Simulation summary

With mBEEF, we obtain for an α-TeO2(100) slab (P41212) (7.3 Å slab) (remark: doubtful: it includes the strain energy of another functional's geometry) a γ_surf of 0.3 J/m².

With HSE06, we obtain for a Cu2Sb3(11-20) slab (R-3c) (14.0 Å slab) (remark: doubtful: it includes the strain energy of another functional's geometry) a γ_surf of 0.4 J/m².

Calculations on a BaCu2Al(10-10) slab (P63/mmc) (3.7 Å slab) with PET-OMat-S (machine-learned potential) yield a γ_surf of 1.0 J/m².

Calculations on a Zr4ZnSb(101) slab (P4/mcc) (4.3 Å slab) with SG4 (remark: doubtful: it includes the strain energy of another functional's geometry) yield a γ_surf of 1.6 J/m².

With optB88-vdW, we obtain for a FeCo3Ge(001) slab (Cmcm) (7.9 Å slab) (remark: doubtful: it includes the strain energy of another functional's geometry) a γ_surf of 2.1 J/m².

With r²SCAN, we obtain for a BaPd2Ga(10-10) slab (P63/mmc) (7.6 Å slab) a γ_surf of 1.1 J/m².

With PET-OMat-S (machine-learned potential), we obtain for a Sr4PbS5(110) slab (I4/m) (13.3 Å slab) a γ_surf of 0.6 J/m².

Calculations on the (10-10) surface of Sc4CoPd2Zn (R-3m) (5.3 Å film) with PET-OMat-S (machine-learned potential) yield a γ_surf of 1.3 J/m².

With PET-OMat-S (machine-learned potential), we obtain for a BeCdSe2(110) slab (I-42d) (6.0 Å slab) a γ_surf of 0.4 J/m².

With SevenNet-0 (machine-learned potential), we obtain for an Ir3Zn2Ga(010) slab (Cmmm) (12.7 Å slab) a γ_surf of 1.7 J/m².

With r²SCAN, we obtain for a Cu4Al3(11-20) slab (R3m) (4.1 Å slab) a γ_surf of 1.4 J/m².

With HISS, we obtain for the (001) surface of Zr2ZnN (Cmcm) (4.4 Å film) (remark: doubtful: it includes the strain energy of another functional's geometry) a γ_surf of 1.7 J/m².

Calculations on a ScPd(001) slab (Cmcm) (8.9 Å slab) with PET-OMat-S (machine-learned potential) yield a γ_surf of 1.3 J/m².

With r2SCAN+D3(BJ)-ATM+SOC, we obtain for a La2PtAs2(10-10) slab (P63/mmc) (11.3 Å slab) (remark: doubtful: it includes the strain energy of another functional's geometry) a γ_surf of 1.5 J/m².

Calculations on a TiVGe(001) slab (P4/nmm) (14.0 Å slab) with PET-OMat-S (machine-learned potential) yield a γ_surf of 1.7 J/m².

Calculations on a K2MgGeSe4(001) slab (I-42m) (10.0 Å slab) with TM (remark: doubtful: it includes the strain energy of another functional's geometry) yield a γ_surf of 0.9 J/m².

With PBEsol, we obtain for the (10-10) surface of Ca4RhAg3 (R-3m) (5.8 Å film) a γ_surf of 0.8 J/m².

Calculations on a La2SbTe3(100) slab (P4/nmm) (11.1 Å slab) with LDA (remark: doubtful: it includes the strain energy of another functional's geometry) yield a γ_surf of 0.9 J/m².

Calculations on a Hf5In3(110) slab (P4/mmm) (6.5 Å slab) with r2SCAN+D3(BJ) (remark: doubtful: it includes the strain energy of another functional's geometry) yield a γ_surf of 1.9 J/m².

With r²SCAN, we obtain for the (110) surface of ScPt2In (Fm-3m) (4.6 Å film) a γ_surf of 1.2 J/m².

With PBEsol, we obtain for a Bi2AsS2(010) slab (C2/m) (6.1 Å slab) a γ_surf of 0.7 J/m².

Calculations on a Li4CuNBr2(100) slab (Immm) (9.1 Å slab) with r²SCAN yield a γ_surf of 0.8 J/m².

Calculations on a PtAu4Ag4(001) slab (I4/mmm) (4.1 Å slab) with EAM (force field) yield a γ_surf of 1.1 J/m².

With MS-B86bl, we obtain for a Na4TlI5(010) slab (Immm) (13.2 Å slab) (remark: doubtful: it includes the strain energy of another functional's geometry) a γ_surf of 0.0 J/m².